According to DFT-r2SCAN, V₂Pd₈As [Immm, orthorhombic] has a modulus of the arsenic nuclear quadrupole coupling e²Qq/h of 74.4 MHz and a position of the highest-frequency peak in the arsenic NQR spectrum of 40.1 MHz. According to DFT-r2SCAN, LaRuZn₂ [P2₁/m, monoclinic] has a modulus of the ruthenium nuclear quadrupole coupling e²Qq/h of 154 MHz, a position of the highest-frequency peak in the ruthenium NQR spectrum of 46.0 MHz, a V_zz at the Zn nucleus of 4.25 ×10²¹ V/m², an electric field gradient asymmetry η at the zinc nucleus of 0.60, a modulus of the zinc nuclear quadrupole coupling e²Qq/h of 12.5 MHz and a position of the highest-frequency peak in the zinc NQR spectrum of 3.54 MHz.